[r2SCAN+rVV10] TlY2Cl7 (space group P21/c): modulus of elasticity in shear = 9 GPa, Young's modulus = 24 GPa